Simulation summary

At the DFT (r2SCAN) level, monoclinic CdCu2S2Se2Sn in C2, #5 shows a heat of formation of -0.49 eV atom⁻¹.
According to MS-B86bl, Ba2PtPdGe4 in Amm2 (remark: doubtful: it includes the strain energy of another functional's geometry) has a heat of formation of -0.72 eV atom⁻¹.